At the DFT-HSE06 level, Lu replacing Hf adjacent to Ti replacing Hf in monoclinic HfO2 (charge +2, spin 3/2, about C1 symmetry, nucleus: Ti with 7 O at 1.83 to 2.21 Å, part of the defect, 2.12 Å from the atom with the most spin) (remark: not checked against measurements) shows a CQ(⁴⁷Ti) of -35.9 MHz and a η_EFG of 0.83.

At the DFT-PBEsol level, the band of the twist of CH2 bonded to C and Ru (mixed with the rock of CH2 bonded to C and Ru; 2 modes per cell) at the reacting site after the step O-H* + Ru(EtCp)(dmpd) → O-Ru(dmpd)* + EtCpH (dmpd = 2,4-dimethylpentadienyl) on α-cristobalite SiO2(101) with a single-silanol density of 4.9 nm⁻² (1.6 nm² surface cell) (remark: not checked against measurements; the product may have lower forms) shows an IIR per cell (E ⊥ surface) of 0.7 km/mol.